rhombohedral NbSi7C8 in R3m; GGA-PBE; mass per unit volume 3.648 g/cm^3; mean nearest-neighbour distance 1.911 angstrom; cell parameter a 3.122 angstrom; lattice parameter c 62.38 angstrom; mean distance d_avg of the 4 nearest atoms from the Nb site 2.076 angstrom